Relaxed structures from a DFT study of the etch step (*Si)2SiBr2 + Br(g) → (*Si)SiBr3 + *Si• (Br• breaking the Si-Si back bond; once the site has reacted with 1 Br2) on Si(100)-(2×1), with one Br on each dimer atom

They can include metastable forms and reference structures, such as a clean host or a free molecule. Learned potentials proposed many of the starting structures, and made any amorphous part.

A slab (Br11H16Si56, net moment 1 μB), relaxed in r2SCAN+rVV10 with the first 32 atoms held:
83
Lattice="10.8715 0 0 0 10.8715 0 0 0 27.5" pbc="T T F"
H 0.806 0.806 6.004
H 6.24 0.804 6
H 1.912 1.912 6.004
H 7.349 1.914 6
H 3.524 3.524 6.004
H 8.958 3.522 6
H 4.63 4.63 6.004
H 10.067 4.632 6
H 0.804 6.24 6
H 6.242 6.242 6.004
H 1.914 7.349 6
H 7.348 7.348 6.004
H 3.522 8.958 6
H 8.959 8.959 6.004
H 4.632 10.067 6
H 10.066 10.066 6.004
Si 0 0 6.927
Si 5.436 0 6.927
Si 2.718 2.718 6.927
Si 8.154 2.718 6.927
Si 0 5.436 6.927
Si 5.436 5.436 6.927
Si 2.718 8.154 6.927
Si 8.154 8.154 6.927
Si 4.077 1.359 8.286
Si 9.513 1.359 8.286
Si 1.359 4.077 8.286
Si 6.795 4.077 8.286
Si 4.077 6.795 8.286
Si 9.513 6.795 8.286
Si 1.359 9.513 8.286
Si 6.795 9.513 8.286
Si 8.126 0.027 9.648
Si 5.466 2.692 9.63
Si 8.181 5.407 9.635
Si 2.688 5.453 9.646
Si 0.008 8.143 9.639
Si 5.419 8.168 9.644
Si 2.724 10.868 9.631
Si 0.003 2.728 9.669
Si 4.077 4.053 10.904
Si 6.805 6.775 10.921
Si 9.508 9.524 10.932
Si 1.385 1.348 10.988
Si 4.062 9.538 11.031
Si 6.801 1.385 11.082
Si 9.512 4.076 11.075
Si 1.332 6.797 11.063
Si 5.425 5.4 12.219
Si 8.171 8.126 12.24
Si 10.833 0.017 12.293
Si 2.834 2.67 12.308
Si 5.421 0.004 12.435
Si 2.659 8.222 12.403
Si 8.145 2.755 12.5
Si 10.858 5.439 12.484
Si 4.159 6.838 13.54
Si 6.853 9.464 13.639
Si 1.44 3.956 13.662
Si 9.546 1.331 13.802
Si 6.704 4.183 13.772
Si 9.444 6.869 13.785
Si 1.253 9.578 13.755
Si 4.119 1.374 13.866
Si 2.865 5.404 14.807
Si 5.868 7.734 14.86
Si 8.592 10.349 14.922
Si 2.201 0.467 14.982
Si 0.544 2.222 14.966
Si 7.574 6.045 14.965
Si 10.306 8.695 15.008
Si 5.62 2.639 15.316
Br 7.832 2.679 16.082
Br 1.614 6.486 16.229
Br 4.375 4.567 16.379
Br 5.021 8.213 16.853
Br 7.844 10.442 17.011
Br 0.264 2.91 17.062
Br 2.227 10.605 17.075
Br 4.987 1.538 17.218
Br 7.946 5.85 17.151
Br 10.42 8.441 17.235
Br 3.303 4.951 19.188

A slab (Br11H16Si56, net moment 1 μB), relaxed in r2SCAN+rVV10 with the first 32 atoms held:
83
Lattice="10.8715 0 0 0 10.8715 0 0 0 27.5" pbc="T T F"
H 0.806 0.806 6.004
H 6.24 0.804 6
H 1.912 1.912 6.004
H 7.349 1.914 6
H 3.524 3.524 6.004
H 8.958 3.522 6
H 4.63 4.63 6.004
H 10.067 4.632 6
H 0.804 6.24 6
H 6.242 6.242 6.004
H 1.914 7.349 6
H 7.348 7.348 6.004
H 3.522 8.958 6
H 8.959 8.959 6.004
H 4.632 10.067 6
H 10.066 10.066 6.004
Si 0 0 6.927
Si 5.436 0 6.927
Si 2.718 2.718 6.927
Si 8.154 2.718 6.927
Si 0 5.436 6.927
Si 5.436 5.436 6.927
Si 2.718 8.154 6.927
Si 8.154 8.154 6.927
Si 4.077 1.359 8.286
Si 9.513 1.359 8.286
Si 1.359 4.077 8.286
Si 6.795 4.077 8.286
Si 4.077 6.795 8.286
Si 9.513 6.795 8.286
Si 1.359 9.513 8.286
Si 6.795 9.513 8.286
Si 8.126 0.027 9.648
Si 5.467 2.69 9.631
Si 8.18 5.407 9.632
Si 2.689 5.452 9.646
Si 0.007 8.145 9.638
Si 5.419 8.168 9.644
Si 2.723 10.869 9.631
Si 0.005 2.729 9.668
Si 4.079 4.052 10.905
Si 6.802 6.772 10.92
Si 9.508 9.526 10.934
Si 1.387 1.35 10.991
Si 4.061 9.538 11.03
Si 6.802 1.384 11.085
Si 9.508 4.072 11.069
Si 1.331 6.797 11.061
Si 5.43 5.394 12.222
Si 8.169 8.124 12.236
Si 10.834 0.021 12.295
Si 2.84 2.669 12.314
Si 5.416 0.005 12.435
Si 2.659 8.221 12.402
Si 8.147 2.758 12.5
Si 10.847 5.441 12.472
Si 4.159 6.836 13.538
Si 1.423 3.957 13.647
Si 6.844 9.456 13.633
Si 9.546 1.333 13.807
Si 6.701 4.169 13.782
Si 9.438 6.867 13.784
Si 1.255 9.583 13.754
Si 4.128 1.376 13.88
Si 2.865 5.387 14.783
Si 5.868 7.722 14.862
Si 8.582 10.347 14.909
Si 2.211 0.466 14.983
Si 0.551 2.219 14.965
Si 7.575 6.033 14.964
Si 10.303 8.703 14.998
Si 5.649 2.646 15.303
Br 7.879 2.656 16.081
Br 1.576 6.488 16.217
Br 4.227 4.468 16.377
Br 4.998 8.169 16.855
Br 7.81 10.398 16.991
Br 0.292 2.923 17.064
Br 2.267 10.611 17.079
Br 7.957 5.843 17.151
Br 10.431 8.473 17.23
Br 5.049 1.562 17.254
Br 2.294 6.236 19.042

A slab (Br11H16Si56, net moment 1 μB), relaxed in r2SCAN+rVV10 with the first 32 atoms held:
83
Lattice="10.8715 0 0 0 10.8715 0 0 0 27.5" pbc="T T F"
H 0.806 0.806 6.004
H 6.24 0.804 6
H 1.912 1.912 6.004
H 7.35 1.914 6
H 3.524 3.524 6.004
H 8.958 3.522 6
H 4.63 4.63 6.004
H 10.067 4.632 6
H 0.804 6.24 6
H 6.242 6.242 6.004
H 7.348 7.348 6.004
H 1.914 7.35 6
H 3.522 8.958 6
H 8.959 8.959 6.004
H 4.632 10.067 6
H 10.066 10.066 6.004
Si 0 0 6.927
Si 5.436 0 6.927
Si 2.718 2.718 6.927
Si 8.154 2.718 6.927
Si 0 5.436 6.927
Si 5.436 5.436 6.927
Si 2.718 8.154 6.927
Si 8.154 8.154 6.927
Si 4.077 1.359 8.286
Si 9.513 1.359 8.286
Si 1.359 4.077 8.286
Si 6.795 4.077 8.286
Si 4.077 6.795 8.286
Si 9.513 6.795 8.286
Si 1.359 9.513 8.286
Si 6.795 9.513 8.286
Si 2.716 0.028 9.641
Si 8.136 0.012 9.639
Si 5.437 2.704 9.641
Si 8.19 5.41 9.628
Si 0.025 8.108 9.635
Si 5.42 8.163 9.647
Si 0.008 2.737 9.653
Si 2.684 5.454 9.657
Si 4.053 4.069 10.95
Si 6.807 6.758 10.923
Si 9.517 9.48 10.903
Si 1.382 1.409 11.013
Si 6.792 1.373 11.044
Si 4.045 9.534 11.012
Si 9.56 4.101 11.054
Si 1.319 6.759 11.101
Si 5.456 5.382 12.242
Si 8.172 8.113 12.24
Si 0.003 10.83 12.227
Si 5.408 0.008 12.398
Si 8.219 2.716 12.384
Si 2.725 2.807 12.417
Si 2.676 8.19 12.383
Si 10.832 5.425 12.584
Si 4.163 6.833 13.519
Si 9.531 1.233 13.649
Si 6.825 9.453 13.6
Si 6.851 4.092 13.685
Si 1.264 9.528 13.729
Si 4.02 1.368 13.751
Si 9.4 6.861 13.848
Si 1.294 3.972 13.958
Si 5.863 7.73 14.81
Si 8.559 10.353 14.845
Si 2.217 0.424 14.934
Si 0.41 2.003 14.955
Si 5.384 2.815 15.003
Si 7.498 5.989 14.955
Si 10.295 8.724 14.986
Br 4.371 4.759 15.537
Si 1.664 4.996 16.077
Br 2.359 7.115 16.132
Br 10.387 5.224 16.549
Br 5.342 8.332 16.886
Br 7.901 10.625 16.934
Br 2.75 10.812 17.035
Br 10.565 1.89 17.06
Br 5.787 2.17 17.069
Br 7.404 5.537 17.156
Br 10.533 8.618 17.203
Br 2.356 3.99 17.951

A slab (Br11H16Si56, net moment 1 μB), relaxed in r2SCAN+rVV10 with the first 32 atoms held:
83
Lattice="10.8715 0 0 0 10.8715 0 0 0 27.5" pbc="T T F"
H 0.806 0.806 6.004
H 6.24 0.804 6
H 1.912 1.912 6.004
H 7.349 1.914 6
H 3.524 3.524 6.004
H 8.958 3.522 6
H 4.63 4.63 6.004
H 10.067 4.632 6
H 0.804 6.24 6
H 6.242 6.242 6.004
H 1.914 7.349 6
H 7.348 7.348 6.004
H 3.522 8.958 6
H 8.959 8.959 6.004
H 4.632 10.067 6
H 10.066 10.066 6.004
Si 0 0 6.927
Si 5.436 0 6.927
Si 2.718 2.718 6.927
Si 8.154 2.718 6.927
Si 0 5.436 6.927
Si 5.436 5.436 6.927
Si 2.718 8.154 6.927
Si 8.154 8.154 6.927
Si 4.077 1.359 8.286
Si 9.513 1.359 8.286
Si 1.359 4.077 8.286
Si 6.795 4.077 8.286
Si 4.077 6.795 8.286
Si 9.513 6.795 8.286
Si 1.359 9.513 8.286
Si 6.795 9.513 8.286
Si 2.733 0.003 9.627
Si 8.129 0.021 9.647
Si 10.863 2.731 9.632
Si 2.701 5.456 9.642
Si 0.024 8.126 9.643
Si 5.423 8.173 9.643
Si 5.458 2.693 9.652
Si 8.15 5.419 9.653
Si 1.357 1.361 10.94
Si 4.058 4.058 10.933
Si 9.504 9.5 10.919
Si 9.52 4.063 11.036
Si 6.752 6.778 10.974
Si 4.128 9.589 11.024
Si 6.802 1.365 11.095
Si 1.378 6.798 11.075
Si 10.863 10.855 12.243
Si 2.698 2.734 12.285
Si 5.384 5.378 12.315
Si 8.139 8.155 12.253
Si 10.859 5.405 12.428
Si 2.772 8.248 12.358
Si 5.455 0.029 12.531
Si 8.215 2.689 12.464
Si 1.279 3.911 13.683
Si 6.831 4.142 13.707
Si 9.472 6.84 13.668
Si 4.179 6.902 13.653
Si 1.353 9.593 13.674
Si 9.573 1.219 13.774
Si 3.977 1.465 13.775
Si 6.91 9.462 13.787
Si 7.703 5.961 14.943
Si 10.504 8.552 14.869
Si 2.197 0.499 14.978
Si 0.458 2.169 14.977
Si 5.409 2.859 15.029
Si 5.985 7.661 14.955
Si 8.789 10.218 15.01
Br 2.538 6.23 15.066
Br 6.434 1.373 16.297
Br 4.848 4.397 16.596
Br 0.22 7.85 16.896
Br 10.443 2.62 16.983
Br 8.256 5.5 17.041
Br 5.368 8.102 17.039
Br 2.692 10.653 17.016
Br 8.62 10.24 17.249
Si 2.66 3.171 17.84
Br 1.976 5.163 18.73
Br 3.791 2.298 19.609

A slab (Br11H16Si56, net moment 1 μB), relaxed in r2SCAN+rVV10 with the first 32 atoms held:
83
Lattice="10.8715 0 0 0 10.8715 0 0 0 27.5" pbc="T T F"
H 0.806 0.806 6.004
H 6.24 0.804 6
H 1.912 1.912 6.004
H 7.349 1.914 6
H 3.524 3.524 6.004
H 8.958 3.522 6
H 4.63 4.63 6.004
H 10.067 4.632 6
H 0.804 6.24 6
H 6.242 6.242 6.004
H 1.914 7.349 6
H 7.348 7.348 6.004
H 3.522 8.958 6
H 8.959 8.959 6.004
H 4.632 10.067 6
H 10.066 10.066 6.004
Si 0 0 6.927
Si 5.436 0 6.927
Si 2.718 2.718 6.927
Si 8.154 2.718 6.927
Si 0 5.436 6.927
Si 5.436 5.436 6.927
Si 2.718 8.154 6.927
Si 8.154 8.154 6.927
Si 4.077 1.359 8.286
Si 9.513 1.359 8.286
Si 1.359 4.077 8.286
Si 6.795 4.077 8.286
Si 4.077 6.795 8.286
Si 9.513 6.795 8.286
Si 1.359 9.513 8.286
Si 6.795 9.513 8.286
Si 2.717 0.029 9.637
Si 8.136 0.011 9.639
Si 5.438 2.703 9.641
Si 8.189 5.409 9.628
Si 0.025 8.108 9.635
Si 5.42 8.162 9.648
Si 0.007 2.737 9.654
Si 2.685 5.453 9.657
Si 6.804 6.753 10.925
Si 9.516 9.479 10.903
Si 1.386 1.409 11.012
Si 6.792 1.372 11.044
Si 4.054 4.068 10.952
Si 4.043 9.536 11.011
Si 9.558 4.102 11.055
Si 1.319 6.759 11.101
Si 5.454 5.38 12.248
Si 8.171 8.108 12.238
Si 0.005 10.83 12.223
Si 5.407 0.007 12.398
Si 8.217 2.716 12.386
Si 2.727 2.805 12.421
Si 2.677 8.191 12.382
Si 10.834 5.424 12.585
Si 4.159 6.835 13.521
Si 9.536 1.235 13.643
Si 6.824 9.45 13.596
Si 6.846 4.084 13.694
Si 1.261 9.527 13.726
Si 4.021 1.364 13.757
Si 9.398 6.857 13.847
Si 1.298 3.975 13.961
Si 5.864 7.729 14.81
Si 8.56 10.356 14.83
Si 2.215 0.418 14.933
Si 0.414 2.003 14.957
Si 5.375 2.81 15.025
Si 7.497 5.984 14.954
Si 10.289 8.723 14.984
Br 4.372 4.765 15.539
Si 1.669 5.004 16.081
Br 2.36 7.126 16.138
Br 10.389 5.225 16.545
Br 5.363 8.334 16.891
Br 7.897 10.67 16.91
Br 2.741 10.788 17.031
Br 10.58 1.893 17.065
Br 5.731 2.172 17.105
Br 7.404 5.52 17.153
Br 10.507 8.615 17.202
Br 2.356 4.004 17.959
